First-principles data

Formula  Symmetry  Functional  Bulk modulus K [GPa]
MnRh2O4  #62  r²SCAN+U  217
bismuth pyrotitanate (Bi2Ti2O7)  #9  r2SCAN  120
Ta3Zn2GaC  #227  r2SCAN  195
AgZn2Al  #166  r2SCAN  96
Hf2Mo3Si  #166  r2SCAN  195
Y2Sc2Te3Se2S2  #2  r2SCAN  47
BaCu2Ge2O7  #62  r²SCAN+U  83
Th4GeSi  #97  r2SCAN  82